Calculated properties

[rev-vdW-DF2] trigonal ScGe2GaTe5 [P3m1]: N(E) within ~0.2 eV of EF = 0.412 states/eV per atom
[SOGGA11] Cs2UI6 [P-3m1] (remark: doubtful): N(E) within ~0.2 eV of EF = 1.110 states/eV per atom, spin polarization near EF = 100 %
[DFT (PBEsol)] hexagonal HfIrSi [P-62m], fixed TiIrSi cell: N(E) within ~0.2 eV of EF = 0.459 states/eV per atom
[DFT (PBEsol)] rhombohedral Ni3AgCu2Au2 [R3m]: N(E) within ~0.2 eV of EF = 0.844 states/eV per atom
[r2SCAN meta-GGA] tetragonal YSc2Pd3 [P4/mmm], +1.6% isotropic strain within the (001) plane: N(E) within ~0.2 eV of EF = 0.603 states/eV per atom, direction-averaged in-plane stress σip (positive for tension) = 2.934 GPa
[r2SCAN meta-GGA] tetragonal Ti5WRu4 [P4/mmm], pressurized to 2 GPa: N(E) within ~0.2 eV of EF = 0.407 states/eV per atom
[PBEsol+SOC] tetragonal Mn4FePtNi4 [P4mm]: N(E) within ~0.2 eV of EF = 0.788 states/eV per atom, maximum local spin moment = 3.506 Bohr magnetons, maximum on-site orbital magnetic moment (absolute value) = 0.080 Bohr magnetons
[r2SCAN meta-GGA] hexagonal BaPt3Cu2 [P6/mmm], under uniaxial strain of +2.4% in the [0001] direction: N(E) within ~0.2 eV of EF = 0.368 states/eV per atom, energy difference ΔE with respect to the unstrained lattice = 5.314 meV/atom, uniaxial normal stress (compression negative) = 4.296 GPa
[DFT (PBEsol)] Ti5Al2C3 MAX phase, ε = +2% along [11-20], all other strain components zero: N(E) within ~0.2 eV of EF = 0.338 states/eV per atom, energy difference ΔE with respect to the unstrained lattice = 5.357 meV/atom, uniaxial normal stress (compression negative) = 6.556 GPa
[TM] orthorhombic In3Ga2NSb4 [Imm2]: N(E) within ~0.2 eV of EF = 0.160 states/eV per atom
[v2-sregTM] tetragonal PtRhNiAl3 [P4mm]: N(E) within ~0.2 eV of EF = 0.354 states/eV per atom
[WC] NbMo7 [P4/mmm], at 5 GPa: N(E) within ~0.2 eV of EF = 0.545 states/eV per atom
[DFT (PBEsol)] cubic LiCo3C [Pm-3m]: N(E) within ~0.2 eV of EF = 0.991 states/eV per atom, spin polarization near EF = -80.87 %, modulus of rigidity (Hill average) = 104.4 GPa, Hill Young's modulus EH = 267.5 GPa, C11 = 444.4 GPa, C12 = 82.95 GPa
[vdW-DF] LaNiRhSn2 [P4/nmm]: N(E) within ~0.2 eV of EF = 0.551 states/eV per atom
[DFT (PBEsol)] orthorhombic FeTi2Si2 [Immm]: N(E) within ~0.2 eV of EF = 0.720 states/eV per atom, modulus of rigidity (Hill average) = 110.7 GPa, Hill Young's modulus EH = 276.0 GPa, Poisson's ratio (Voigt–Reuss–Hill average) = 0.247, polycrystalline longitudinal sound velocity = 8.037 km/s, vt (polycrystal) = 4.660 km/s
[DFT-LDA] tetragonal NbPt [P4/nmm]: N(E) within ~0.2 eV of EF = 0.644 states/eV per atom, average Fermi velocity = 4.464 10⁵ m/s
[vdW-DF2] hexagonal YCu3B2 [P6/mmm]: N(E) within ~0.2 eV of EF = 0.560 states/eV per atom
[DFT-LDA] hexagonal V2MoTiN4 [P-6m2], fixed V2MoCrN4 cell: N(E) within ~0.2 eV of EF = 0.538 states/eV per atom
[WC] rhombohedral Al2Fe3Ge [R-3m] (remark: not the ground state): N(E) within ~0.2 eV of EF = 0.483 states/eV per atom, spin polarization near EF = -23.18 %, maximum local spin moment = 1.589 Bohr magnetons
[DFT (PBEsol)] hexagonal Nb2Ti3N5 [P-6m2], fixed Nb2Mo3N5 cell: N(E) within ~0.2 eV of EF = 0.625 states/eV per atom, spin polarization near EF = -2.12 %, maximum local spin moment = 0.377 Bohr magnetons
[rMGGAC] InGa3NAs3 [P3m1]: N(E) within ~0.2 eV of EF = 0.090 states/eV per atom
[HSE06 hybrid DFT] tetragonal TiTa4Co5 [P4/mmm]: N(E) within ~0.2 eV of EF = 0.552 states/eV per atom
[GAM] Hf3ScBi2 [P-4m2]: N(E) within ~0.2 eV of EF = 1.023 states/eV per atom
[AM05] monoclinic ScZrCoSi2 [C2/m]: N(E) within ~0.2 eV of EF = 0.574 states/eV per atom
[HSE06 hybrid DFT] tetragonal Ni5Ag2Sb [I4/mmm]: N(E) within ~0.2 eV of EF = 0.403 states/eV per atom
[r2SCAN meta-GGA] trigonal TaRuAgO6 [P312]: N(E) within ~0.2 eV of EF = 0.245 states/eV per atom, spin polarization near EF = 90.86 %, maximum local spin moment = 1.693 Bohr magnetons
[N12] B20 CrGe [P213], +1.5% uniaxial strain along [111]: N(E) within ~0.2 eV of EF = 1.060 states/eV per atom, spin polarization near EF = 27.42 %, maximum local spin moment = 0.786 Bohr magnetons
[DFT (PBEsol)] monoclinic Ti3Co3NiPtAl2 [Cm]: N(E) within ~0.2 eV of EF = 0.713 states/eV per atom, spin polarization near EF = 6.45 %, maximum local spin moment = 0.697 Bohr magnetons
[optB88-vdW] W5V2 [I4/mmm], on the lattice of Nb5V2: N(E) within ~0.2 eV of EF = 0.583 states/eV per atom
[HSE06+D3(BJ)] gray arsenic [R-3m], under uniaxial strain of +3% in the [11-20] direction (remark: doubtful: the k-mesh, or the interpolation on it, may be too coarse): N(E) within ~0.2 eV of EF = 0.042 states/eV per atom
[DFT (PBEsol)] orthorhombic MoPd4Ag [Pmmm], +2.4% isotropic strain within the (010) plane: N(E) within ~0.2 eV of EF = 0.584 states/eV per atom, energy difference ΔE with respect to the unstrained lattice = 11.19 meV/atom, direction-averaged in-plane stress σip (positive for tension) = 4.796 GPa
[r2SCAN meta-GGA] cubic Nb6GaPb [Pm-3]: N(E) within ~0.2 eV of EF = 1.416 states/eV per atom